Ta2Se3 (P2_1/m), (010)-oriented surface, 5.0 Å thick film
functional: GGA-PBEsol
valence band maximum below the vacuum level: 4.7 eV

Ba2AlTe4 (P21/m), I substituting for Te (site 1 of 3), 1 in 16
functional: HSE
remark: doubtful: this method may have relaxed the cell to another structure than the given one
N(E) within ~0.4 eV of E_F: 0.086 states/eV per atom

TcP3 (Pnma), (010)-oriented surface, 7.7 Å thick film
functional: r²SCAN
average distance from each atom to its closest neighbor: 2.225 angstrom
film thickness t from the outermost nuclear positions: 6.351 angstrom
shortest nearest-neighbor distance: 2.156 angstrom

Ti3AlO (Cmcm), (110)-oriented surface, 11.6 Å thick film
functional: HSE
remark: doubtful: it includes the strain energy of another functional's geometry
surface energy σ: 2.2 J m⁻²

BaZnGa (P63/mmc), neutral Ga vacancy, 24-atom cell
functional: HSE
N(E) within ~0.4 eV of E_F: 0.627 states/eV per atom

RbKPtTe2 (Imm2), (100) surface, 4.0 Å film
functional: TM
calculated bandgap: 0.0 eV

Cs2Li3Br5 (C2/m), (010)-oriented surface, 6.5 Å thick film
functional: HISS+SOC
calculated bandgap: 5.4 eV

L12 NbIr3, Mg_Ir defect, 8.33% Mg doping
functional: M11-L
N(E) within ~0.4 eV of E_F: 0.371 states/eV per atom

Sr5Sn3 (Fmmm), neutral V_Sr defect (5-fold site), supercell of 32 atoms
functional: BEEF-vdW
remark: doubtful
total magnetization of the cell: 1.975 Bohr magnetons

ZrTaNb (Cm)
functional: GGA-PBEsol
N(E) within ~0.4 eV of E_F: 1.351 states/eV per atom

In3Al2P5 (C2)
functional: r²SCAN
remark: doubtful
m_e*: 0.36 mₑ

Sr3Ca5 (R-3m), neutral V_Sr defect (next to 12 Sr), supercell of 32 atoms
functional: r2SCAN+D3(BJ)
N(E) within ~0.4 eV of E_F: 1.119 states/eV per atom

Hf2Ni2Ga, thin (101)-oriented layer, ~12 Å thick, indexed on the ordered crystal's axes, outermost Ni replaced by Co
functional: GGA-PBEsol
average distance from each atom to its closest neighbor: 2.497 angstrom
geometric thickness (center to center of the outermost atoms): 10.97 angstrom
nearest-neighbor distance between a substituted site and the rest of the film: 2.404 angstrom

SrAuAs (P63/mmc)
functional: HSE
calculated E_gap (HOMO-LUMO): 0.040 eV

SiGe (P2_1/m), neutral V_Si defect (next to 2 Ge and 2 Si), Ge-rich limit, 48-atom supercell
functional: DFT-LDA
remark: doubtful: it includes the strain energy of another functional's geometry
formation enthalpy: 2.9 eV

TiSn3S8 (P3m1), neutral S-on-Sn antisite (site 3 of 3), 48-atom cell, from the pure elements
functional: rVV10
remark: doubtful: the cells may differ in a second way, such as a distortion that only some of them made, so their differences needn't come from the stated change
formation enthalpy: 2.5 eV

YFe4P12 (Im-3), Se substituting for P, 4.17% Se
functional: r²SCAN
length of lattice vector a: 7.784 angstrom
average of the 4 shortest interatomic distances from the doping site: 2.366 angstrom
volume change per atom: 1.039 %

BaMgAuZn (R3m), (11-20)-oriented surface, 7.0 Å thick film
functional: rev-vdW-DF2
vacuum work function: 3.2 eV

Ta2N (P-31m), V substituting for Ta, 1 in 18
functional: PET-OMAD-S (machine-learned potential)
energy of substitution: 0.2 eV

Fe4Al3, thin (001)-oriented layer, thickness ≈ 10 Å, indexed as {100} in the underlying cubic cell, Si substituted for the outermost Al
functional: r²SCAN
vacuum work function: 4.5 eV

HfPd2In (P4/mmm), with +1.6% equibiaxial strain parallel to (001) in the ordered crystal's frame
functional: WC
N(E) within ~0.4 eV of E_F: 0.532 states/eV per atom

Mg6La2Si3 (P31m), neutral V_Si defect, 66-atom cell, μ_i = μ_i(pure element)
functional: AM05
remark: doubtful: it includes the strain energy of another functional's geometry
formation enthalpy: 1.8 eV

Zr2Ni2Au (P4/mbm), (101)-oriented surface, 10.4 Å thick film
functional: r²SCAN
average distance from each atom to its closest neighbor: 2.533 angstrom
film thickness t from the outermost nuclear positions: 9.656 angstrom
shortest nearest-neighbor distance: 2.398 angstrom

monoclinic trinickel tetraselenide, (001)-oriented surface, 15.8 Å thick film
functional: GGA-PBEsol
N(E) within ~0.2 eV of E_F: 0.640 states/eV per atom

MgAl2B6, (10-10) film, about 14 Å thick ({11-20} on the underlying hexagonal axes), with Sn for the outermost Al
functional: r²SCAN
N(E) within ~0.2 eV of E_F: 0.158 states/eV per atom

La5P4S (I4/mmm)
functional: SevenNet-0 (machine-learned potential)
volume: 27 Å3/atom

Cu3Au-type TiPt3, Au_Ti defect, 1 of 8 replaced
functional: HSE
remark: doubtful
N(E) within ~0.4 eV of E_F: 0.333 states/eV per atom

In8Sn3 (C2/m)
functional: HSE
calculated bandgap: 0.0 eV

BaIrGa2 (R-3m)
functional: HSE
N(E) within ~0.2 eV of E_F: 0.538 states/eV per atom
average Fermi velocity: 5.918 10⁵ m/s

Al4NP3 (Amm2), Ga_Al defect (next to 4 P), 1 of 24 replaced
functional: HSE
calculated largest eigenvalue gap in the neighborhood of the Fermi level: 0.375 eV
calculated E_gap (HOMO-LUMO): 0.375 eV

In2BSb3 (I-4m2), (100)-oriented surface, 6.4 Å thick film
functional: HSEsol
N(E) within ~0.2 eV of E_F: 0.149 states/eV per atom

La2AlSi (Pmc2_1), (010)-oriented surface, 18.2 Å thick film
functional: HISS+SOC
vacuum work function: 3.4 eV